Relaxed structures from a DFT study of the reaction Si2H6(g) + Cl* → SiH3* + SiH3Cl(g) (exchange with a surface group; the two bonds swap partners) at a surface Ge atom on Cl-covered Ge(110)

They can include metastable forms and reference structures, such as a clean host or a free molecule. Learned potentials proposed many of the starting structures, and made any amorphous part.

A slab (Cl12Ge60H18Si2), relaxed in r2SCAN+rVV10 with the first 24 atoms held:
92
Lattice="12.0007 0 0 0 11.3144 0 0 0 27.5" pbc="T T F"
H 0 0.889 6
H 4 0.889 6
H 8.001 0.889 6
H 2 3.354 6
H 6 3.354 6
H 10.001 3.354 6
H 0 6.546 6
H 4 6.546 6
H 8.001 6.546 6
H 2 9.011 6
H 6 9.011 6
H 10.001 9.011 6
Ge 0 0 7.257
Ge 4 0 7.257
Ge 8.001 0 7.257
Ge 2 4.243 7.257
Ge 6 4.243 7.257
Ge 10.001 4.243 7.257
Ge 0 5.657 7.257
Ge 4 5.657 7.257
Ge 8.001 5.657 7.257
Ge 2 9.9 7.257
Ge 6 9.9 7.257
Ge 10.001 9.9 7.257
Ge -0.001 1.422 9.219
Ge 4 1.422 9.221
Ge 8 1.422 9.22
Ge 0 7.079 9.221
Ge 4 7.081 9.216
Ge 8 7.079 9.22
Ge 1.999 2.832 9.252
Ge 6 2.832 9.253
Ge 10.001 2.833 9.253
Ge 2 8.49 9.253
Ge 6.001 8.49 9.253
Ge 10 8.489 9.253
Ge 0 5.656 11.193
Ge 4 5.653 11.181
Ge 8.001 5.654 11.192
Ge -0.001 11.312 11.19
Ge 4.001 11.311 11.192
Ge 8.001 11.312 11.19
Ge 2 4.247 11.261
Ge 6 4.247 11.264
Ge 10.001 4.248 11.264
Ge 2 9.905 11.264
Ge 6.001 9.905 11.263
Ge 10 9.905 11.262
Ge 0 1.434 13.144
Ge 4 1.433 13.149
Ge 8 1.435 13.144
Ge -0.001 7.094 13.149
Ge 4 7.095 13.128
Ge 8.001 7.092 13.147
Ge 2 2.814 13.268
Ge 6 2.815 13.275
Ge 10.001 2.817 13.275
Ge 2 8.475 13.276
Ge 6.001 8.474 13.272
Ge 10 8.477 13.275
Ge 3.999 5.647 15.046
Ge 8.002 5.649 15.077
Ge -0.001 5.651 15.078
Ge 0.004 11.308 15.075
Ge 4.002 11.305 15.08
Ge 7.998 11.309 15.074
Ge 1.999 4.317 15.222
Ge 5.999 4.319 15.233
Ge 10.002 4.315 15.235
Ge 2.002 9.972 15.239
Ge 6.002 9.971 15.233
Ge 10.001 9.98 15.232
Cl 0.006 1.232 16.823
Cl 4.009 1.219 16.834
Cl 7.984 1.236 16.821
Cl 0.009 6.873 16.837
Cl 3.99 6.915 16.775
Cl 8.003 6.879 16.83
Cl 2.019 3.786 17.306
Cl 5.979 3.798 17.321
Cl 10 3.776 17.318
Cl 1.995 9.432 17.323
Cl 6.004 9.428 17.315
Cl 10.004 9.43 17.312
H 2.161 6.586 19.33
H 5.972 6.696 19.264
H 3.24 4.594 20.165
H 4.933 8.61 20.304
Si 3.052 6.051 20.39
Si 5.123 7.138 20.399
H 2.386 6.241 21.704
H 5.837 6.84 21.667

A slab (Cl12Ge60H18Si2), relaxed in r2SCAN+rVV10 with the first 24 atoms held:
92
Lattice="12.0007 0 0 0 11.3144 0 0 0 27.5" pbc="T T F"
H 0 0.889 6
H 4 0.889 6
H 8.001 0.889 6
H 2 3.354 6
H 6 3.354 6
H 10.001 3.354 6
H 0 6.546 6
H 4 6.546 6
H 8.001 6.546 6
H 2 9.011 6
H 6 9.011 6
H 10.001 9.011 6
Ge 0 0 7.257
Ge 4 0 7.257
Ge 8.001 0 7.257
Ge 2 4.243 7.257
Ge 6 4.243 7.257
Ge 10.001 4.243 7.257
Ge 0 5.657 7.257
Ge 4 5.657 7.257
Ge 8.001 5.657 7.257
Ge 2 9.9 7.257
Ge 6 9.9 7.257
Ge 10.001 9.9 7.257
Ge 8.003 1.412 9.25
Ge 2.002 2.821 9.218
Ge 6.002 2.821 9.219
Ge 10.003 2.821 9.219
Ge 4.001 7.07 9.248
Ge 2.001 8.479 9.22
Ge 6.002 8.479 9.221
Ge 10.002 8.477 9.218
Ge 0.001 1.411 9.252
Ge 4.002 1.411 9.252
Ge 0.001 7.068 9.25
Ge 8.002 7.068 9.252
Ge 2.002 4.246 11.187
Ge 6.002 4.246 11.188
Ge 10.003 4.246 11.19
Ge 2.001 9.903 11.192
Ge 6.003 9.903 11.192
Ge 10.002 9.901 11.188
Ge 0.002 5.654 11.259
Ge 4.002 5.653 11.253
Ge 8.002 5.653 11.261
Ge 0.001 11.308 11.26
Ge 4.002 11.309 11.261
Ge 8.004 11.31 11.257
Ge 2.002 2.803 13.138
Ge 6.005 2.802 13.137
Ge 10.004 2.809 13.144
Ge 2.003 8.468 13.148
Ge 6.003 8.467 13.148
Ge 10.003 8.466 13.144
Ge 0.001 1.425 13.269
Ge 4.003 1.424 13.27
Ge 8.007 1.425 13.263
Ge 0.003 7.086 13.266
Ge 4.003 7.086 13.256
Ge 8.003 7.085 13.27
Ge 6.005 4.245 15.062
Ge 2 4.25 15.06
Ge 10.004 4.253 15.072
Ge 2.003 9.908 15.081
Ge 6.003 9.911 15.078
Ge 10.003 9.908 15.073
Ge 0.003 5.586 15.221
Ge 4.005 5.576 15.196
Ge 8.001 5.582 15.224
Ge 0.002 11.242 15.228
Ge 4.002 11.243 15.232
Ge 8.004 11.243 15.221
Cl 1.999 3.027 16.818
Cl 5.988 3.036 16.829
Cl 10.011 3.034 16.832
Cl 1.999 8.699 16.848
Cl 6.021 8.701 16.845
Cl 9.997 8.678 16.827
Cl 0.001 0.48 17.307
Cl 4.001 0.486 17.309
Cl 8.007 0.49 17.297
Cl 0.015 6.133 17.301
Cl 7.989 6.123 17.305
Cl 4.01 6.151 17.268
H 3.756 3.285 19.345
H 2.311 6.711 19.702
H 5.484 4.873 19.915
Si 4.228 4.234 20.385
Si 2.598 5.839 20.869
H 1.335 5.173 21.279
H 4.525 3.466 21.622
H 3.063 6.697 21.99

A slab (Cl11Ge60H15Si), relaxed in r2SCAN+rVV10 with the first 24 atoms held:
87
Lattice="12.0007 0 0 0 11.3144 0 0 0 27.5" pbc="T T F"
H 0 0.889 6
H 4 0.889 6
H 8.001 0.889 6
H 2 3.354 6
H 6 3.354 6
H 10.001 3.354 6
H 0 6.546 6
H 4 6.546 6
H 8.001 6.546 6
H 2 9.011 6
H 6 9.011 6
H 10.001 9.011 6
Ge 0 0 7.257
Ge 4 0 7.257
Ge 8.001 0 7.257
Ge 2 4.243 7.257
Ge 6 4.243 7.257
Ge 10.001 4.243 7.257
Ge 0 5.657 7.257
Ge 4 5.657 7.257
Ge 8.001 5.657 7.257
Ge 2 9.9 7.257
Ge 6 9.9 7.257
Ge 10.001 9.9 7.257
Ge 2 2.819 9.216
Ge 6 2.821 9.222
Ge 10 2.817 9.215
Ge 2.001 8.474 9.212
Ge 6 8.476 9.214
Ge 10 8.486 9.228
Ge 0 1.409 9.253
Ge 4.001 1.41 9.255
Ge 7.998 1.408 9.254
Ge 4.002 7.066 9.257
Ge 8.002 7.069 9.254
Ge 11.998 7.068 9.255
Ge 2.004 4.245 11.181
Ge 5.997 4.243 11.195
Ge 9.998 4.243 11.179
Ge 2.003 9.9 11.177
Ge 5.998 9.897 11.184
Ge 10.001 9.913 11.205
Ge 0.01 0.001 11.271
Ge 7.991 0 11.272
Ge 7.999 5.65 11.261
Ge 11.999 5.649 11.264
Ge 3.999 5.652 11.27
Ge 4.002 11.309 11.269
Ge 9.999 2.793 13.12
Ge 2.001 8.445 13.112
Ge 5.995 8.436 13.12
Ge 2.026 2.84 13.153
Ge 5.986 2.839 13.176
Ge 10 8.463 13.154
Ge 4.005 1.423 13.287
Ge 7.981 1.437 13.283
Ge 0.022 1.454 13.271
Ge 3.995 7.056 13.298
Ge 8.006 7.069 13.279
Ge 11.995 7.073 13.281
Ge 10.001 4.222 15.046
Ge 1.981 9.905 15.019
Ge 6.001 9.881 15.039
Ge 2.087 4.306 15.069
Ge 5.909 4.316 15.091
Ge 10.005 9.913 15.081
Ge 0.014 5.54 15.221
Ge 7.993 5.543 15.222
Ge 3.997 11.209 15.238
Ge 7.991 11.232 15.231
Ge -0.001 11.259 15.218
Ge 3.994 5.773 15.406
Cl 2.029 2.937 16.735
Cl 1.883 8.607 16.736
Cl 9.996 2.948 16.774
Cl 5.92 3.017 16.816
Cl 6.058 8.582 16.769
Cl 10.034 8.699 16.848
Cl 0.033 0.438 17.316
Cl 4.005 0.381 17.339
Cl 7.938 0.452 17.317
Cl 8.124 6.092 17.308
Cl 11.987 6.056 17.322
Si 4.072 6.156 17.806
H 5.439 5.754 18.187
H 3.068 5.191 18.303
H 3.772 7.52 18.258

A slab (Cl12Ge60H18Si2), relaxed in r2SCAN+rVV10 with the first 24 atoms held:
92
Lattice="12.0007 0 0 0 11.3144 0 0 0 30" pbc="T T F"
H 0 0.889 6
H 4 0.889 6
H 8.001 0.889 6
H 2 3.354 6
H 6 3.354 6
H 10.001 3.354 6
H 0 6.546 6
H 4 6.546 6
H 8.001 6.546 6
H 2 9.011 6
H 6 9.011 6
H 10.001 9.011 6
Ge 0 0 7.257
Ge 4 0 7.257
Ge 8.001 0 7.257
Ge 2 4.243 7.257
Ge 6 4.243 7.257
Ge 10.001 4.243 7.257
Ge 0 5.657 7.257
Ge 4 5.657 7.257
Ge 8.001 5.657 7.257
Ge 2 9.9 7.257
Ge 6 9.9 7.257
Ge 10.001 9.9 7.257
Ge -0.001 1.422 9.219
Ge 4 1.422 9.221
Ge 8 1.422 9.22
Ge 0 7.079 9.221
Ge 4 7.081 9.216
Ge 8 7.079 9.22
Ge 1.999 2.832 9.252
Ge 6 2.832 9.253
Ge 10.001 2.833 9.253
Ge 2 8.49 9.253
Ge 6.001 8.49 9.253
Ge 10 8.489 9.253
Ge 0 5.656 11.193
Ge 4 5.653 11.181
Ge 8 5.655 11.191
Ge -0.001 11.312 11.189
Ge 4.001 11.312 11.192
Ge 8.001 11.312 11.19
Ge 2 4.247 11.261
Ge 6.001 4.247 11.264
Ge 10.001 4.248 11.265
Ge 2 9.905 11.264
Ge 6.001 9.905 11.263
Ge 10 9.905 11.263
Ge 0 1.434 13.144
Ge 4 1.433 13.148
Ge 8 1.435 13.144
Ge -0.001 7.094 13.149
Ge 4 7.095 13.129
Ge 8.001 7.092 13.146
Ge 2 2.814 13.268
Ge 6 2.816 13.276
Ge 10.001 2.817 13.275
Ge 2 8.475 13.276
Ge 6.001 8.474 13.272
Ge 10 8.477 13.275
Ge 3.999 5.647 15.047
Ge 8.002 5.649 15.076
Ge -0.001 5.651 15.078
Ge 0.004 11.308 15.075
Ge 4.002 11.305 15.079
Ge 7.998 11.309 15.075
Ge 1.999 4.317 15.223
Ge 5.999 4.32 15.234
Ge 10.002 4.316 15.235
Ge 2.002 9.972 15.239
Ge 6.001 9.971 15.234
Ge 10.001 9.98 15.234
Cl 0.007 1.234 16.822
Cl 4.008 1.222 16.833
Cl 7.984 1.238 16.821
Cl 0.009 6.874 16.837
Cl 3.991 6.916 16.775
Cl 8.004 6.882 16.828
Cl 2.018 3.787 17.307
Cl 5.979 3.8 17.323
Cl 10 3.777 17.318
Cl 1.995 9.433 17.323
Cl 6.004 9.429 17.316
Cl 10.005 9.432 17.314
H 5.989 6.691 19.246
H 2.182 6.615 19.34
H 3.241 4.6 20.146
H 4.986 8.592 20.343
Si 3.072 6.056 20.388
Si 5.157 7.117 20.4
H 2.416 6.24 21.709
H 5.88 6.778 21.654

A slab (Cl12Ge60H18Si2), relaxed in r2SCAN+rVV10 with the first 24 atoms held:
92
Lattice="12.0007 0 0 0 11.3144 0 0 0 30" pbc="T T F"
H 0 0.889 6
H 4 0.889 6
H 8.001 0.889 6
H 2 3.354 6
H 6 3.354 6
H 10.001 3.354 6
H 0 6.546 6
H 4 6.546 6
H 8.001 6.546 6
H 2 9.011 6
H 6 9.011 6
H 10.001 9.011 6
Ge 0 0 7.257
Ge 4 0 7.257
Ge 8.001 0 7.257
Ge 2 4.243 7.257
Ge 6 4.243 7.257
Ge 10.001 4.243 7.257
Ge 0 5.657 7.257
Ge 4 5.657 7.257
Ge 8.001 5.657 7.257
Ge 2 9.9 7.257
Ge 6 9.9 7.257
Ge 10.001 9.9 7.257
Ge -0.001 1.422 9.219
Ge 4 1.422 9.221
Ge 8.001 1.421 9.22
Ge 0 7.078 9.22
Ge 4 7.081 9.216
Ge 8 7.079 9.22
Ge 1.999 2.832 9.254
Ge 6.001 2.831 9.252
Ge 10 2.832 9.253
Ge 1.999 8.489 9.252
Ge 6 8.49 9.254
Ge 10.001 8.489 9.253
Ge -0.001 5.654 11.192
Ge 4 5.653 11.181
Ge 8 5.656 11.191
Ge 0 11.312 11.189
Ge 4 11.312 11.191
Ge 8.001 11.311 11.189
Ge 2 4.247 11.266
Ge 6.001 4.247 11.262
Ge 10 4.247 11.264
Ge 1.999 9.905 11.262
Ge 6 9.905 11.265
Ge 10.001 9.904 11.264
Ge 0 1.435 13.143
Ge 4 1.432 13.148
Ge 8 1.432 13.144
Ge -0.001 7.093 13.146
Ge 4 7.093 13.129
Ge 8.002 7.095 13.146
Ge 2 2.816 13.278
Ge 6 2.814 13.27
Ge 10 2.815 13.274
Ge 2 8.473 13.271
Ge 6 8.474 13.277
Ge 10.001 8.477 13.277
Ge 4.001 5.646 15.048
Ge -0.001 5.652 15.077
Ge 8.003 5.652 15.074
Ge 0.002 11.31 15.074
Ge 3.999 11.306 15.079
Ge 7.997 11.307 15.076
Ge 2 4.32 15.238
Ge 6.002 4.318 15.224
Ge 10.001 4.317 15.232
Ge 1.999 9.973 15.23
Ge 5.999 9.972 15.241
Ge 10.001 9.98 15.238
Cl 0.021 1.244 16.816
Cl 3.988 1.231 16.827
Cl 7.992 1.239 16.819
Cl 4.012 6.926 16.768
Cl 7.999 6.888 16.823
Cl 11.991 6.886 16.827
Cl 2.019 3.804 17.328
Cl 5.984 3.791 17.309
Cl 10.001 3.779 17.315
Cl 1.993 9.429 17.312
Cl 6.006 9.438 17.327
Cl 10 9.438 17.32
H 2.023 6.644 19.266
H 5.832 6.591 19.331
H 4.807 4.602 20.24
H 3.022 8.583 20.299
Si 4.957 6.07 20.411
Si 2.861 7.108 20.4
H 5.62 6.326 21.716
H 2.15 6.8 21.667

A slab (Cl11Ge60H15Si), relaxed in r2SCAN+rVV10 with the first 24 atoms held:
87
Lattice="12.0007 0 0 0 11.3144 0 0 0 30" pbc="T T F"
H 0 0.889 6
H 4 0.889 6
H 8.001 0.889 6
H 2 3.354 6
H 6 3.354 6
H 10.001 3.354 6
H 0 6.546 6
H 4 6.546 6
H 8.001 6.546 6
H 2 9.011 6
H 6 9.011 6
H 10.001 9.011 6
Ge 0 0 7.257
Ge 4 0 7.257
Ge 8.001 0 7.257
Ge 2 4.243 7.257
Ge 6 4.243 7.257
Ge 10.001 4.243 7.257
Ge 0 5.657 7.257
Ge 4 5.657 7.257
Ge 8.001 5.657 7.257
Ge 2 9.9 7.257
Ge 6 9.9 7.257
Ge 10.001 9.9 7.257
Ge 2 2.819 9.216
Ge 6 2.821 9.222
Ge 10 2.817 9.215
Ge 2.001 8.474 9.212
Ge 6 8.476 9.214
Ge 10.001 8.486 9.228
Ge 0 1.409 9.253
Ge 4.001 1.41 9.255
Ge 7.998 1.408 9.254
Ge 4.002 7.066 9.257
Ge 8.002 7.069 9.254
Ge 11.998 7.068 9.255
Ge 2.004 4.245 11.181
Ge 5.997 4.243 11.195
Ge 9.998 4.243 11.179
Ge 2.003 9.9 11.177
Ge 5.998 9.897 11.184
Ge 10.001 9.913 11.205
Ge 0.01 0.001 11.271
Ge 7.991 0 11.272
Ge 7.999 5.65 11.261
Ge 11.999 5.649 11.264
Ge 4 5.652 11.27
Ge 4.002 11.309 11.269
Ge 9.999 2.793 13.12
Ge 2.001 8.445 13.112
Ge 5.996 8.436 13.12
Ge 2.026 2.84 13.154
Ge 5.986 2.839 13.176
Ge 10 8.463 13.154
Ge 4.005 1.423 13.287
Ge 7.982 1.437 13.283
Ge 0.022 1.454 13.271
Ge 3.995 7.056 13.298
Ge 8.007 7.069 13.279
Ge 11.995 7.073 13.281
Ge 10.001 4.222 15.046
Ge 1.981 9.905 15.019
Ge 6.002 9.881 15.039
Ge 2.087 4.307 15.069
Ge 5.909 4.316 15.091
Ge 10.005 9.913 15.081
Ge 0.014 5.54 15.221
Ge 7.994 5.543 15.222
Ge 3.997 11.209 15.238
Ge 7.991 11.232 15.231
Ge -0.001 11.259 15.218
Ge 3.994 5.774 15.406
Cl 2.03 2.938 16.736
Cl 1.883 8.607 16.736
Cl 9.996 2.948 16.774
Cl 5.921 3.017 16.816
Cl 6.06 8.582 16.769
Cl 10.034 8.7 16.848
Cl 0.034 0.438 17.316
Cl 4.005 0.38 17.339
Cl 7.938 0.452 17.317
Cl 8.125 6.092 17.308
Cl 11.986 6.057 17.322
Si 4.072 6.158 17.806
H 5.439 5.753 18.188
H 3.066 5.194 18.303
H 3.775 7.523 18.258
